Simulation summary

r2SCAN+rVV10 gives KIn2PaCl8 [P2/m, monoclinic] a potassium electric field gradient (V_zz) of -1.76 ×10²¹ V/m², a K-site field-gradient asymmetry parameter of 0.53, a modulus of the potassium nuclear quadrupole coupling e²Qq/h of 2.56 MHz, a position of the highest-frequency peak in the potassium NQR spectrum of 1.34 MHz, an indium electric field gradient (V_zz) of 11.5 ×10²¹ V/m² and an In-site field-gradient asymmetry parameter of 0.72.
r2SCAN shifted to the HSE06 gap gives RbV2AsO8 [P-3, trigonal] an energy at which direct absorption first reaches 1 per micrometre of 4.30 eV, a computed optical absorption onset relative to E_g of 0.09 eV, an energy at which direct absorption first reaches 10 per micrometre of 4.98 eV, a direct absorption coefficient at 589 nm of 0.00 per μm and a limiting efficiency of a 0.5-micrometre-thick solar cell based on the direct absorption spectrum of 0.0 %.
r²SCAN gives CrNi2 [Cmcm, orthorhombic] a magnetic moment of 0.0 μB per atom.
r²SCAN predicts that MgZn(SO4)2 [P21/c, monoclinic] has a modulus of the zinc nuclear quadrupole coupling e²Qq/h of 25.2 MHz, a position of the highest-frequency peak in the zinc NQR spectrum of 6.80 MHz, a sulfur electric field gradient (V_zz) of -0.97 ×10²¹ V/m², a S-site field-gradient asymmetry parameter of 0.94, a modulus of the sulfur nuclear quadrupole coupling e²Qq/h of 1.62 MHz and a position of the highest-frequency peak in the sulfur NQR spectrum of 0.921 MHz.